crystal & space group & functional & SR exact-exchange weight from optimal tuning [%] & spread of the Wannier function used for tuning [Å²] \\
\hline
VMoO5(OH) & P1 & an optimally tuned hybrid (PBE-based) & 28.8 & 0.92 \\